Calculations on the reaction Si2H6(g) → SiH3* + SiH3* (dissociative adsorption; SiH3 goes to the Ga atom and SiH3 to the As atom) at two bonded surface atoms (bare Ga and bare As) on GaAs (111)A (clean, 2x2 reconstruction) (periodic surface cell, 1.66 nm²) with r2SCAN+rVV10 yield a product-state bond length of the newly formed Si–Ga bond of 2.40 Å and a product-state bond length of the newly formed Si–As bond of 2.36 Å.